At the hybrid DFT (HSE06) level, sodium- and boron-codoped wurtzite ZnO, with 4.17% and 4.17% of cation sites occupied, respectively (stress-free, Zn44Na2B2O48 SQS supercell, one configuration) (remark: the same calculation in r2SCAN+rVV10 missed its lab check) shows an ion-clamped dielectric constant perpendicular to c of 3.65 and an electronic dielectric constant along [0001] of 3.70.